Calculations on scandium-doped o-HfO₂ (Pbcn), dopant content 6.25% of cation sites, compensating oxygen-vacancy content 1.56% of oxygen sites (in-plane cell vectors of the polar phase's (111) plane scaled by +3% biaxial strain, own orientation of lowest energy, one special quasi-random Hf₃₀Sc₂O₆₃ cell) with r2SCAN+rVV10 yield a V/N_cation of 35.89 Å3 and a (σxx + σyy)/2 with z along the plane normal, tensile positive of 2.3 GPa. Calculations on cubic zinc blende GaN with As replacing 4.17% of the anions (σ = 0, Ga₄₈N₄₆As₂ supercell) with r2SCAN+rVV10 yield a V/N_cation of 23.33 Å3. With r2SCAN+rVV10, we obtain for polar orthorhombic (Pca21) HfO2 (clamped to the polar phase's (101) plane at +3% biaxial strain, in its own lowest orientation) a V/N_cation of 34.28 Å3 and a (σxx + σyy)/2 with z along the plane normal, tensile positive of 10.0 GPa. With r2SCAN+rVV10, we obtain for polar orthorhombic (Pca21) ZrO2 with Y on 3.12% of the cation sites, Gd on 3.12% of the cation sites and compensating vacancies on 1.56% of the O sites (stress-free, one quasi-random Zr30YGdO63 cell) a V/N_cation of 34.29 Å3 and a mean polar shift of the anions from ideal fluorite positions of 0.271 Å.